DFT results

formula & space group & system & method & remark & result \\
\hline
cubic K$_2$NaTlF$_6$ & Fm$\bar{3}$m & positive charge carriers (holes) & r²SCAN with spin–orbit coupling & The holes are so heavy that they may hop rather than move in bands, which the calculation assumes & absolute Seebeck coefficient S(T = 600 K) at doping level N = 1e+18 cm⁻³ 925 μV/K; absolute Seebeck coefficient S(T = 600 K) at doping level N = 1e+19 cm⁻³ 727 μV/K; absolute Seebeck coefficient S(T = 600 K) at doping level N = 1e+20 cm⁻³ 528 μV/K; absolute Seebeck coefficient S(T = 600 K) at doping level N = 1e+21 cm⁻³ 329 μV/K \\
hexagonal CaZnSi & P6$_3$/mmc & electrons in the conduction band & r²SCAN with spin–orbit coupling & The undoped crystal's own electrons and holes change the coefficient by 10 μV/K or more up to 10²¹ per cm³ at 300 K, up to 10²¹ at 600 K and up to 10²¹ at 900 K, and the second set's often at heavier doping and lower temperature too. Those values hang on the overlap, and on giving electrons and holes the same relaxation time. r2SCAN can close a real gap. HSE06 gives these bands no gap & absolute Seebeck coefficient S(T = 600 K) at doping level N = 1e+18 cm⁻³ -26 μV/K; absolute Seebeck coefficient S(T = 600 K) at doping level N = 1e+19 cm⁻³ -27 μV/K; absolute Seebeck coefficient S(T = 600 K) at doping level N = 1e+20 cm⁻³ -34 μV/K; absolute Seebeck coefficient S(T = 600 K) at doping level N = 1e+21 cm⁻³ -67 μV/K \\
hexagonal LiN$_3$·H$_2$O & P6$_3$/mcm & positive charge carriers (holes) & r²SCAN with spin–orbit coupling & - & absolute Seebeck coefficient S(T = 600 K) at doping level N = 1e+18 cm⁻³ 685 μV/K; absolute Seebeck coefficient S(T = 600 K) at doping level N = 1e+19 cm⁻³ 487 μV/K; absolute Seebeck coefficient S(T = 600 K) at doping level N = 1e+20 cm⁻³ 291 μV/K; absolute Seebeck coefficient S(T = 600 K) at doping level N = 1e+21 cm⁻³ 118 μV/K \\
monoclinic Cu$_2$ZrSe$_3$ & C2/m & positive charge carriers (holes) & r²SCAN with spin–orbit coupling & The undoped crystal's own electrons and holes change the coefficient by 10 μV/K or more up to 10¹⁸ per cm³ at 600 K and up to 10¹⁹ at 900 K, and the second set's often at heavier doping and lower temperature too. Those values, of which some even have their sign reversed, hang on the gap, and on giving electrons and holes the same relaxation time. r2SCAN usually makes a gap too narrow. HSE06 gives these bands a gap of 1.01 eV & absolute Seebeck coefficient S(T = 600 K) at doping level N = 1e+18 cm⁻³ 312 μV/K; absolute Seebeck coefficient S(T = 600 K) at doping level N = 1e+19 cm⁻³ 420 μV/K; absolute Seebeck coefficient S(T = 600 K) at doping level N = 1e+20 cm⁻³ 249 μV/K; absolute Seebeck coefficient S(T = 600 K) at doping level N = 1e+21 cm⁻³ 125 μV/K \\
Ba4HfO6 & R-3c & electrons & r²SCAN with spin–orbit coupling & - & absolute Seebeck coefficient S(T = 600 K) at doping level N = 1e+18 cm⁻³ -725 μV/K; absolute Seebeck coefficient S(T = 600 K) at doping level N = 1e+19 cm⁻³ -527 μV/K; absolute Seebeck coefficient S(T = 600 K) at doping level N = 1e+20 cm⁻³ -330 μV/K; absolute Seebeck coefficient S(T = 600 K) at doping level N = 1e+21 cm⁻³ -139 μV/K \\
monoclinic BaZr(AsO$_4$)$_2$ & C2/m & positive charge carriers (holes) & HSE06 with spin–orbit coupling & - & absolute Seebeck coefficient S(T = 600 K) at doping level N = 1e+18 cm⁻³ 794 μV/K; absolute Seebeck coefficient S(T = 600 K) at doping level N = 1e+19 cm⁻³ 595 μV/K; absolute Seebeck coefficient S(T = 600 K) at doping level N = 1e+20 cm⁻³ 397 μV/K; absolute Seebeck coefficient S(T = 600 K) at doping level N = 1e+21 cm⁻³ 202 μV/K \\
CaBi6V4O20 & P-1 & electrons & r²SCAN with spin–orbit coupling & The electrons are so heavy that they may hop rather than move in bands, which the calculation assumes & absolute Seebeck coefficient S(T = 600 K) at doping level N = 1e+18 cm⁻³ -728 μV/K; absolute Seebeck coefficient S(T = 600 K) at doping level N = 1e+19 cm⁻³ -529 μV/K; absolute Seebeck coefficient S(T = 600 K) at doping level N = 1e+20 cm⁻³ -330 μV/K; absolute Seebeck coefficient S(T = 600 K) at doping level N = 1e+21 cm⁻³ -127 μV/K \\
monoclinic Ca$_3$Ge$_2$P$_4$ & P2$_1$/c & electrons in the conduction band & r²SCAN with spin–orbit coupling & The undoped crystal's own electrons and holes change the coefficient by 10 μV/K or more up to 10¹⁸ per cm³ at 900 K, and the second set's often at heavier doping and lower temperature too. Those values hang on the gap, and on giving electrons and holes the same relaxation time. r2SCAN usually makes a gap too narrow. HSE06 gives these bands a gap of 1.37 eV & absolute Seebeck coefficient S(T = 600 K) at doping level N = 1e+18 cm⁻³ -619 μV/K; absolute Seebeck coefficient S(T = 600 K) at doping level N = 1e+19 cm⁻³ -421 μV/K; absolute Seebeck coefficient S(T = 600 K) at doping level N = 1e+20 cm⁻³ -231 μV/K; absolute Seebeck coefficient S(T = 600 K) at doping level N = 1e+21 cm⁻³ -70 μV/K \\
cubic Ba$_2$LaAuO$_6$ & Fm$\bar{3}$m & electrons in the conduction band & r²SCAN with spin–orbit coupling & - & absolute Seebeck coefficient S(T = 600 K) at doping level N = 1e+18 cm⁻³ -687 μV/K; absolute Seebeck coefficient S(T = 600 K) at doping level N = 1e+19 cm⁻³ -488 μV/K; absolute Seebeck coefficient S(T = 600 K) at doping level N = 1e+20 cm⁻³ -290 μV/K; absolute Seebeck coefficient S(T = 600 K) at doping level N = 1e+21 cm⁻³ -98 μV/K \\
cubic strontium pyrotantalate (Sr$_2$Ta$_2$O$_7$) & Fd$\bar{3}$m & positive charge carriers (holes) & HSE06 with spin–orbit coupling & - & absolute Seebeck coefficient S(T = 600 K) at doping level N = 1e+18 cm⁻³ 756 μV/K; absolute Seebeck coefficient S(T = 600 K) at doping level N = 1e+19 cm⁻³ 558 μV/K; absolute Seebeck coefficient S(T = 600 K) at doping level N = 1e+20 cm⁻³ 360 μV/K; absolute Seebeck coefficient S(T = 600 K) at doping level N = 1e+21 cm⁻³ 172 μV/K \\
fluorite-type mercury(II) fluoride & - & positive charge carriers (holes) & r²SCAN with spin–orbit coupling & The undoped crystal's own electrons and holes change the coefficient by 10 μV/K or more up to 10¹⁸ per cm³ at 900 K, and the second set's often at heavier doping and lower temperature too. Those values hang on the gap, and on giving electrons and holes the same relaxation time. r2SCAN usually makes a gap too narrow. HSE06 gives these bands a gap of 2.48 eV & absolute Seebeck coefficient S(T = 600 K) at doping level N = 1e+18 cm⁻³ 757 μV/K; absolute Seebeck coefficient S(T = 600 K) at doping level N = 1e+19 cm⁻³ 559 μV/K; absolute Seebeck coefficient S(T = 600 K) at doping level N = 1e+20 cm⁻³ 365 μV/K; absolute Seebeck coefficient S(T = 600 K) at doping level N = 1e+21 cm⁻³ 202 μV/K \\
trigonal Zn$_2$SnF$_6$ & P$\bar{3}$1m & electrons in the conduction band & r²SCAN with spin–orbit coupling & - & absolute Seebeck coefficient S(T = 600 K) at doping level N = 1e+18 cm⁻³ -510 μV/K; absolute Seebeck coefficient S(T = 600 K) at doping level N = 1e+19 cm⁻³ -314 μV/K; absolute Seebeck coefficient S(T = 600 K) at doping level N = 1e+20 cm⁻³ -137 μV/K \\